{"formula": "Ni₄Hf₃Sb₂As₂", "sg": "No. 121", "xc": "DFT (r2SCAN)", "vibrational Helmholtz free energy at 50 K [meV per atom]": 31, "vibrational Helmholtz free energy at 100 K [meV per atom]": 28, "vibrational Helmholtz free energy at 200 K [meV per atom]": 10, "vibrational Helmholtz free energy at 298 K [meV per atom]": -19, "vibrational Helmholtz free energy at 600 K [meV per atom]": -150, "vibrational Helmholtz free energy at 1000 K [meV per atom]": -384}
{"formula": "K3SiTe3", "sg": "C2/m", "xc": "r²SCAN+rVV10", "vibrational Helmholtz free energy at 50 K [meV per atom]": 22, "vibrational Helmholtz free energy at 100 K [meV per atom]": 14, "vibrational Helmholtz free energy at 200 K [meV per atom]": -15, "vibrational Helmholtz free energy at 298 K [meV per atom]": -56, "vibrational Helmholtz free energy at 600 K [meV per atom]": -224, "vibrational Helmholtz free energy at 1000 K [meV per atom]": -506}
{"formula": "3R-Nb₂CS₂", "xc": "r²SCAN+rVV10", "vibrational Helmholtz free energy at 50 K [meV per atom]": 56, "vibrational Helmholtz free energy at 100 K [meV per atom]": 55, "vibrational Helmholtz free energy at 200 K [meV per atom]": 45, "vibrational Helmholtz free energy at 298 K [meV per atom]": 27, "vibrational Helmholtz free energy at 600 K [meV per atom]": -67, "vibrational Helmholtz free energy at 1000 K [meV per atom]": -248}
{"formula": "RuSbS", "sg": "No. 14", "xc": "DFT (r2SCAN)", "vibrational Helmholtz free energy at 50 K [meV per atom]": 42, "vibrational Helmholtz free energy at 100 K [meV per atom]": 40, "vibrational Helmholtz free energy at 200 K [meV per atom]": 28, "vibrational Helmholtz free energy at 298 K [meV per atom]": 5, "vibrational Helmholtz free energy at 600 K [meV per atom]": -105, "vibrational Helmholtz free energy at 1000 K [meV per atom]": -309}
{"formula": "MnBaO₂Br", "sg": "No. 63", "xc": "r²SCAN+U", "vibrational Helmholtz free energy at 50 K [meV per atom]": 47, "vibrational Helmholtz free energy at 100 K [meV per atom]": 43, "vibrational Helmholtz free energy at 200 K [meV per atom]": 25, "vibrational Helmholtz free energy at 298 K [meV per atom]": -2, "vibrational Helmholtz free energy at 600 K [meV per atom]": -124, "vibrational Helmholtz free energy at 1000 K [meV per atom]": -343}
{"formula": "strontium silver fluoride (Sr₃AgF₇)", "sg": "No. 63", "xc": "DFT (r2SCAN)", "vibrational Helmholtz free energy at 50 K [meV per atom]": 36, "vibrational Helmholtz free energy at 100 K [meV per atom]": 32, "vibrational Helmholtz free energy at 200 K [meV per atom]": 15, "vibrational Helmholtz free energy at 298 K [meV per atom]": -12, "vibrational Helmholtz free energy at 600 K [meV per atom]": -138, "vibrational Helmholtz free energy at 1000 K [meV per atom]": -365}
{"formula": "YRuO3", "sg": "Pnma", "xc": "DFT (r2SCAN)", "vibrational Helmholtz free energy at 50 K [meV per atom]": 64, "vibrational Helmholtz free energy at 100 K [meV per atom]": 63, "vibrational Helmholtz free energy at 200 K [meV per atom]": 55, "vibrational Helmholtz free energy at 298 K [meV per atom]": 39, "vibrational Helmholtz free energy at 600 K [meV per atom]": -47, "vibrational Helmholtz free energy at 1000 K [meV per atom]": -216}
{"formula": "MnBiS₂Cl", "sg": "No. 62", "xc": "DFT (r2SCAN)", "vibrational Helmholtz free energy at 50 K [meV per atom]": 29, "vibrational Helmholtz free energy at 100 K [meV per atom]": 24, "vibrational Helmholtz free energy at 200 K [meV per atom]": 3, "vibrational Helmholtz free energy at 298 K [meV per atom]": -30, "vibrational Helmholtz free energy at 600 K [meV per atom]": -172, "vibrational Helmholtz free energy at 1000 K [meV per atom]": -421}